DFT results

potassium palladium phosphide K2PdP2 (Cmcm); r2SCAN+rVV10; phonon cutoff frequency 505 1/cm; DOS-weighted average phonon frequency ωav 167 1/cm; Debye temperature from the mean lattice vibrational frequency 320 K; largest gap in the phonon spectrum 158 1/cm; E_ZPE 31.0 meV atom⁻¹; specific heat capacity at constant volume cV (T = 298 K) 0.471 J/(g K)
barium bismuth iridium oxide Ba2BiIrO6 (Fm-3m); r2SCAN meta-GGA (remark: has imaginary modes; may be too low, without LO-TO splitting); phonon cutoff frequency 720 1/cm
SnGeVO6 (P42nm); r2SCAN+U; phonon cutoff frequency 819 1/cm; DOS-weighted average phonon frequency ωav 414 1/cm; Debye temperature from the mean lattice vibrational frequency 794 K; largest gap in the phonon spectrum 12 1/cm; E_ZPE 77.0 meV atom⁻¹; specific heat capacity at constant volume cV (T = 298 K) 0.473 J/(g K)
MgFeVP4O14 (P1); r2SCAN+U; phonon cutoff frequency 1264 1/cm; highest long-wavelength LO phonon frequency ωLO 1262 1/cm; DOS-weighted average phonon frequency ωav 514 1/cm; Debye temperature from the mean lattice vibrational frequency 985 K; largest gap in the phonon spectrum 131 1/cm; E_ZPE 95.5 meV atom⁻¹
calcium zirconium sulfide Ca2ZrS4 (Pbam); r2SCAN meta-GGA; phonon cutoff frequency 368 1/cm; highest long-wavelength LO phonon frequency ωLO 368 1/cm; DOS-weighted average phonon frequency ωav 201 1/cm; Debye temperature from the mean lattice vibrational frequency 385 K; largest gap in the phonon spectrum 0 1/cm; E_ZPE 37.3 meV atom⁻¹
perovskite CrScO3; r2SCAN+U; phonon cutoff frequency 756 1/cm; highest long-wavelength LO phonon frequency ωLO 756 1/cm; DOS-weighted average phonon frequency ωav 395 1/cm; Debye temperature from the mean lattice vibrational frequency 758 K; largest gap in the phonon spectrum 28 1/cm; E_ZPE 73.4 meV atom⁻¹
In2SiS3 (P-1); r2SCAN+rVV10; phonon cutoff frequency 571 1/cm; highest long-wavelength LO phonon frequency ωLO 571 1/cm; DOS-weighted average phonon frequency ωav 197 1/cm; Debye temperature from the mean lattice vibrational frequency 378 K; largest gap in the phonon spectrum 97 1/cm; E_ZPE 36.7 meV atom⁻¹
silver niobium fluoride Ag2NbF8 (C2/m); r2SCAN+rVV10 (remark: has imaginary modes; may be too low, without LO-TO splitting); phonon cutoff frequency 681 1/cm
silver magnesium iridium fluoride AgMgIrF6 (P-31c); r2SCAN meta-GGA; phonon cutoff frequency 552 1/cm; highest long-wavelength LO phonon frequency ωLO 552 1/cm; DOS-weighted average phonon frequency ωav 277 1/cm; Debye temperature from the mean lattice vibrational frequency 532 K; largest gap in the phonon spectrum 47 1/cm; E_ZPE 51.6 meV atom⁻¹
cesium silver titanium sulfide Cs2Ag2TiS4 (P42/mcm); r2SCAN+rVV10; phonon cutoff frequency 431 1/cm; DOS-weighted average phonon frequency ωav 165 1/cm; Debye temperature from the mean lattice vibrational frequency 317 K; largest gap in the phonon spectrum 92 1/cm; E_ZPE 30.8 meV atom⁻¹; specific heat capacity at constant volume cV (T = 298 K) 0.317 J/(g K)
SiSeS (P21/c); r2SCAN+rVV10; phonon cutoff frequency 599 1/cm; highest long-wavelength LO phonon frequency ωLO 599 1/cm; DOS-weighted average phonon frequency ωav 262 1/cm; Debye temperature from the mean lattice vibrational frequency 503 K; largest gap in the phonon spectrum 83 1/cm; E_ZPE 48.7 meV atom⁻¹
cubic CoKF3; r2SCAN+U (remark: may be too low, without LO-TO splitting); phonon cutoff frequency 539 1/cm